DFT results

crystal	space group	case	theory	remark	result
ZnC$_4$H$_4$Se$_3$S	P1, No. 1	-	r²SCAN	-	average high-frequency dielectric constant 3.900; isotropically averaged refractive index n(λ → ∞) 1.975
Sc$_2$YLi$_3$S$_3$Te$_3$	P31m, No. 157	under biaxial strain of -1.6% in the (10-10) plane	HSE	without LO-TO splitting	highest Γ-point phonon frequency 410 cm⁻¹
HfSr$_2$Se$_4$	Pbam, No. 55	using the Sr$_2$HfS$_4$ cell parameters	r²SCAN	-	avg. NN distance r$_{NN}$ 2.705 Å; average distance from the Se site to its first coordination shell 2.652 Å
CaMgS$_2$	R-3m, No. 166	-	HSE	-	theoretical energy gap 3.8 eV
BSi2As	I-42d	-	vdW-DF3-opt2	-	lowest optical phonon frequency at Γ (imaginary shown as negative) 144.7 cm⁻¹
PbLaSbO$_6$	P312, No. 149	under biaxial strain of +2% in the (11-20) plane	r²SCAN	-	ε(0) 16
CuAg$_4$NCl$_2$	Immm, No. 71	-	BEEF-vdW	-	density of states within about 0.2 eV of the Fermi energy 0.147 states/eV per atom
ZnPd$_2$Mg	Fm-3m, No. 225	-	PET-OMAD-S (machine-learned potential)	-	E$_f$ -0.6 eV per atom